Calculated properties

Compound & Space group & System & Functional & Remark & ΔE_f [eV] \\
\hline
Cu2ZnSnS4 & I-4 & neutral H interstitial, 32-atom cell, from the pure elements & DFT (LDA) & - & 1.10 \\
Ti & P6/mmm, No. 191 & H_i^{0} defect, 36-atom cell, from the pure elements & DFT (LDA) & doubtful: it includes the strain energy of another functional's geometry & -0.94 \\
W4VGe3Si7 & Cm, No. 8 & v_Si^{0} defect (site 3 of 7), 30-atom cell, from the pure elements & DFT-PBEsol & - & 2.72 \\
In3AlS6 & R3, No. 146 & V_S^{0} defect (site 1 of 2), 30-atom cell, from the pure elements & DFT-PBEsol & - & 2.15 \\
SnSi3Ge4 & P3m1, No. 156 & V_Si^{0} defect (site 1 of 3), 32-atom cell, from the pure elements & DFT-PBE & doubtful: it includes the strain energy of another functional's geometry & 2.45 \\
Ga4N2PAs & P3m1 & neutral Ga vacancy (next to 3 As and 1 P), 32-atom cell, from the pure elements & DFT-PBEsol & doubtful: it includes the strain energy of another functional's geometry & 0.95 \\
TiZrHfN3 & Imm2, No. 44 & V_N^{0} defect (site 1 of 3), 30-atom cell, from the pure elements & DFT-r2SCAN & - & 3.36 \\
Li5Cl4Br & I4/mmm & neutral Li vacancy (next to 6 Cl), 50-atom cell, from the pure elements & PET-OMat-S+D3(BJ) (machine-learned potential) & - & 2.97 \\
In5P2As2Sb & Cm & neutral In-on-As antisite (site 1 of 2), 30-atom cell, from the pure elements & DFT (LDA) & - & 2.01 \\
SnO2 & I4/m, No. 87 & Li_i^{0} defect, 36-atom cell, O-rich & r2SCAN+D3(BJ) & doubtful: it includes the strain energy of another functional's geometry & -2.11 \\
AlNiCo & P3m1, No. 156 & Ni_Co^{0} defect, 27-atom cell, from the pure elements & DFT-PBEsol & - & -0.25 \\
FeNiB2 & P21/m & neutral Fe vacancy, 32-atom cell, from the pure elements & SevenNet-0 (machine-learned potential) & - & 1.18 \\
ZnGeN2 & R-3m, No. 166 & V_N^{0} defect, 28-atom cell, from the pure elements & DFT-r2SCAN & - & 2.67 \\
Ga2CdLi & P2/m, No. 10 & V_Li^{0} defect (site 2 of 2), 24-atom cell, from the pure elements & DFT-PBEsol & - & 0.85 \\
GaAl3O6 & Cm & neutral O vacancy (site 1 of 6), 30-atom cell, from the pure elements & DFT-PBE & - & 6.41 \\
Sr2FeH6 & Fm-3m & neutral Fe interstitial, 36-atom cell, from the pure elements & PET-OMat-S+D3(BJ) (machine-learned potential) & - & 2.09 \\